Simulation summary

Compound, Symmetry, Method, Remark, Average electron speed at the Fermi level [10⁵ m/s]
CsCl-type PdCa, "Pm3̄m, No. 221", GGA-PBE, doubtful, 6.517